crystal; symmetry; case; theory; calculated band gap [eV]
AuYSe2; No. 166; -; GW (G₀W₀@HSE06); 2.89
Fe3Ge; No. 225; under uniaxial strain of -1.2% in the [111] direction; HSE06; 0.00
Sc2RuCu2; I4/mmm; -; HSE06; 0.00
AlB2N3; Imm2; -1.5% uniaxial strain along [010], other dimensions held; HSEsol; 4.37
LiCd2InSe4; I-42m; -; r2SCAN; 1.64
beta-TiBr3; P63/mcm; -; r2SCAN+rVV10; 0.00
Sn5C; P3m1; -; HSE12s; 0.00
HgCdBeSe3; No. 8; -; rSCAN; 0.94
Al3Ga2PdMg3; No. 189; -; PBEsol; 0.00
Be2Mg2Se3Te; R3m; -; PBEsol+D3(BJ)+U; 0.86
niobium monosulfide; No. 187; -; N12-SX; 0.00
Cs2HgBr3Cl; Cm; -; r2SCAN; 2.52